Computed values

- adsorbed OH on Rh(111) with preadsorbed CO at 6.0 per nm², A = 1.01 nm²: rev-vdW-DF2 shortest adsorbate-to-substrate O–Rh bond distance 2.12 angstrom, adsorbate O–H bond length 0.98 angstrom
- CCHCHCC* → CCHCHC* + C* on Ru(10-11): harmonic transition-state theory on r²SCAN+rVV10//rev-vdW-DF2 (remark: the same calculation in rev-vdW-DF2 missed its lab check on barriers) log₁₀ of the forward rate constant k_f (s⁻¹) at 200 °C 5.7, log₁₀ of the forward rate constant k_f (s⁻¹) at 300 °C 7.0, log₁₀ of the forward rate constant k_f (s⁻¹) at 400 °C 7.9, log10(k_rev/s⁻¹) at 300 °C, per site at unit coverages -5.0
- t-HfO2 (100) slab in vacuum (P42/nmc, 10 cation layers), bare slab, Miller indices for a 3.6 × 3.6 × 5.2 Å cell: LDA on r²SCAN+rVV10 geometries (remark: not checked against measurements; it may have no barrier to the lower form; only metastable) surface energy (mean of both faces) 1.88 J/m^2, total energy relative to the bulk m-phase (P21/c) 546.7 meV per cation, magnitude of the vacuum potential step across the slab 0.00 eV
- gaseous Hf(SH)⁻, singlet, rearranged, anion of: (sulfanyl)hafnium: ωB97X-D3(BJ) charge on the Hf atom from Hirshfeld population analysis (HPA) -0.11 e